Calculated properties

HSE06 hybrid DFT predicts that N on Si's site with added H near the interface of nitrided SiO2 on Si(001) (at a depth of 2.6 Å in the Si from interface 1) (remark: one site in one model; includes a wider rearrangement of the stack; the passivant doesn't stay bonded at the defect; not checked against measurements) has an Eb(H) at constant q = 0 (vs. free H atom, Eb > 0 means bound) of 3.74 eV and a binding energy relative to an isolated H atom with the Fermi level at Si midgap (positive = bound) of 3.74 eV.
HSE06 hybrid DFT gives a near-interface V_O–H defect in the a-SiO2/β-Ga2O3(-201) stack (1.0 Å from interface 1 on the β-Ga2O3 side) (remark: one site in one model; not checked against measurements) an Eb(H) at constant q = 0 (vs. free H atom, Eb > 0 means bound) of 1.63 eV.
HISS predicts that O vacancy with added H near the amorphous HfO2/amorphous Al2O3 interface (d_int = 0.9 Å (in a-Al2O3, from interface #1)) (remark: one site in one model; a lower structure may be missing; the passivant doesn't stay bonded at the defect; a nearby site is lower; a lower state of another sort isn't counted; includes a wider rearrangement of the stack; its depth differs with its charge; not checked against measurements) has an energy released on binding a free H atom, with the Fermi level at the valence-band maximum of amorphous HfO2 of 5.59 eV.
r2SCAN meta-GGA gives substitutional N on an O site with added H near the amorphous Al2O3/amorphous InGaZnO4 interface (d_int = 0.6 Å (in a-InGaZnO4, from interface #2)) (remark: one site in one model; includes a wider rearrangement of the stack; an unsure charge correction; the passivant doesn't stay bonded at the defect; not checked against measurements) an Eb(H) at constant q = +3 (vs. free H atom, Eb > 0 means bound) of 3.78 eV and an Eb(H) at constant q = +2 (vs. free H atom, Eb > 0 means bound) of 4.62 eV.